DFT results

1. Ga3AlSbAs3 (Pmm2): GGA-PBEsol calculated band gap 0.3 eV
2. Cu3PS4 (Pmn21), -0.5% biaxial strain in the (010) plane: DFT-LDA calculated band gap 1.2 eV